Task: estimate the hybrid DFT (HSE06) result for a (10-10)-oriented surface of AuAlS2 (space group #166) (t_film = 10.2 Å).
Answer: EA 5.88 eV

Task: estimate the DFT (r2SCAN) result for a (010)-oriented surface of TeO2 (space group #43) (t_film = 10.6 Å).
Answer: EA 2.55 eV

Task: estimate the N12 result for a (100)-oriented surface of Ta2MoSi2 (space group #127) (t_film = 6.5 Å).
Answer: EA 4.18 eV

Q: What does HSE06+D3 give for a two-dimensional crystal of Hf3S5Te (space group #157) (4 layers thick) (remark: doubtful)?
A: The EA is 4.83 eV.

Task: estimate the EV93 result for a (010)-oriented surface of Sr6SeTe5 (space group #12) (t_film = 13.9 Å).
Answer: EA 2.09 eV

Q: What does r²SCAN+D3(BJ)-ATM give for the (11-20) surface of SrMg5P4 (space group P-3m1) (8.4 Å film)?
A: The EA is 2.65 eV.

Q: What does N12 give for the (100) surface of Rb2AsOF5 (space group I4mm) (11.8 Å film)?
A: The EA is 2.65 eV.

Q: What does DFT-LDA give for a two-dimensional crystal of tetragonal H4NI (2 layers thick)?
A: The EA is 2.81 eV.

Task: estimate the SCAN+rVV10 result for a (001)-oriented surface of RbTlAu2I4 (space group #23) (t_film = 4.3 Å).
Answer: EA 2.86 eV

Task: estimate the TASK result for a (11-20) film of RbScS2 (about 10 Å thick).
Answer: EA 1.68 eV

Task: estimate the HSEsol result for a (11-20)-oriented surface of RbNiBr3 (space group #194) (t_film = 10.9 Å) (remark: not the ground state).
Answer: EA 3.89 eV

Task: estimate the hybrid DFT (HSE06) result for a (010)-oriented surface of Cd4ZnSeTe4 (space group #8) (t_film = 4.5 Å).
Answer: EA 3.15 eV